First-principles data

* gallium telluride, isolated sheet: r²SCAN+D3(BJ) calculated direct band gap 2.396 eV
* potassium tetrafluorogallate (I-4m2): PBE calculated direct band gap 5.251 eV